Simulation summary

1. MgZn2O3 [Cm], neutral Zn vacancy (site 1 of 4), 36-atom cell: PBE total magnetization of the cell 2 μB, largest on-site spin moment 0.335 μB
2. GaAs [P3m1], Mn substituting for Ga, 1 in 18: LDA total magnetization of the cell 4 μB, largest on-site spin moment 4.115 μB
3. Rb₂TeSe₄ [C2/m], substitutional niobium impurity at the tellurium site (Nb_Te), 16.7% Nb doping: PBEsol total magnetization of the cell 1 μB, largest on-site spin moment 0.653 μB
4. BN [P-6m2], neutral H interstitial, 36-atom cell: rev-vdW-DF2 (remark: doubtful: the moment doesn't fit the electron count, so bands are partly filled on this k-mesh) total magnetization of the cell 0.875 μB, largest on-site spin moment 0.068 μB